Computed values

the reaction Ru(tmm)(CO)3* → Ru(tmm)(CO)2* + CO* on Ru(0001) precovered with 10.1 O per nm² (1.59 nm² cell, tmm: trimethylenemethane) was studied in RPBE//rev-vdW-DF2 (remark: the reactant is unbound in this method, so this means little), where its activation barrier from the adsorbed reactant equals 0.35 eV.

the reaction (CH3)3CNH* → (CH3)3CN* + H* on Mo(110) was studied in optB88-vdW//rev-vdW-DF2 (remark: the same calculation in rev-vdW-DF2 missed its lab check), where its activation barrier from the adsorbed reactant equals 0.36 eV.